Fe3ZnB2 (C2/m) by r²SCAN (remark: the magnetic order is undecided) -> maximum atomic magnetic moment μ$_{max}$ 2.26 Bohr magnetons, saturation magnetic polarisation J$_{s}$ 0.00 T, abs((N_↑ − N_↓)/(N_↑ + N_↓)) at E$_{F}$ 0.00 %, ferromagnetic stabilization energy relative to the lowest competing magnetic order -3 meV per magnetic atom
antifluorite Li$_{2}$Te (Fm-3m, #225) by HSE06 -> calculated E$_{g}$ 3.20 eV
ZrPdSn (F-43m) by HSE06 -> calculated minimum direct band gap 1.46 eV
lanthanum nickel phosphide (La$_{2}$Ni$_{3}$P$_{4}$) (P-4m2, #115) by r²SCAN -> enthalpy of formation -1.10 eV per atom
Ge$_{2}$O$_{6}$Zr (P-31m, #162) by r²SCAN -> rigidity modulus 126 GPa, modulus of elasticity 321 GPa
(0 0 1)-oriented stannite Cu$_{2}$GeSe$_{4}$Zn surface (I-42m, #121) by r²SCAN -> ionisation energy 4.85 eV
cadmium beryllium selenide (CdBe$_{2}$Se$_{3}$) (Cc, #9) by r²SCAN -> enthalpy of formation -0.84 eV per atom
strontium calcium phosphide (SrCa$_{2}$P$_{2}$) (P-3m1, #164) by AFQMC on cohesion (with the RPA's size correction) -> E$_{coh}$ (AFQMC) 3.74 eV per atom, correlation fraction of the cohesive energy (E$_{coh}$^corr/E$_{coh}$) 36.2 %